A Zn dopant on an In site next to a C dopant on an O site (Zn$_\text{In}$–C$_\text{O}$) in bixbyite indium(III) oxide [Ia$\bar{3}$] (charge state +3, at the In site coordinated by 6 O at 2.13–2.23 Å) was studied in r2SCAN, where its QTAIM charge of a single O atom 3.5 Å away from the defect centre equals -1.26 e, its average Bader charge of 2 In atoms 3.8 Å from the defect center equals 1.94 e and its QTAIM charge of a single O atom 4.1 Å away from the defect centre equals -1.28 e.
An O vacancy next to a Ca dopant on an Y site (V$_\text{O}$–Ca$_\text{Y}$) in cubic yttria [Ia$\bar{3}$] (-1 charge state, on the 6-fold coordinated Y site (Y–O = 2.28 Å)) was studied in r2SCAN (remark: leaves out electrons in basins with no nucleus), where its average Bader charge of 2 O atoms 2.4 Å from the defect center equals -1.48 e, its net Bader charge of one yttrium atom located 2.8 Å from the center of the defect, for the lower-valued of 2 kinds of site there equals 1.79 e, its partial charge q from Bader analysis of one Y atom 2.8 Å away from the defect center, the higher in signed value of 2 types there equals 2.04 e, its average Bader charge of 2 O atoms 2.8 Å from the defect center equals -1.47 e, its QTAIM charge of a single Y atom 3.1 Å away from the defect centre equals 1.87 e and its average Bader charge of 2 O atoms 3.5 Å from the defect center equals -1.47 e.
Within r²SCAN on r²SCAN+rVV10 geometries, a surface O atom (bonded to 2 Zr, and to Si of the adsorbate; 0.1 Å above the adsorbate-free surface's top heavy atom) beside reacted SiBr4 (split into Br3Si (on O and Zr) and Br (on Zr)) on clean monoclinic ZrO$_2$($\bar{1}$11) surface (at a coverage of 0.75/nm²) (remark: other products may be lower) is found to have a Q$_{Bader}$ of O (ground state) of -1.52 e and a Bader charge on O in the core-hole state, including the charge of the hole of -0.90 e.
Within r2SCAN, Mg on Ti's site next to Y on Ti's site in anatase TiO2 [I41/amd] (charge -1) is found to have a QTAIM charge of a single O atom 0.9 Å away from the defect centre of -0.77 e, a QTAIM charge of a single O atom 2.3 Å away from the defect centre of -0.66 e, an average Bader charge of 2 O atoms 2.6 Å from the defect center of -1.19 e, a QTAIM charge of a single O atom 2.7 Å away from the defect centre of -1.22 e, a QTAIM charge of a single Ti atom 2.9 Å away from the defect centre of 2.25 e and an average Bader charge of 2 O atoms 2.9 Å from the defect center of -1.21 e.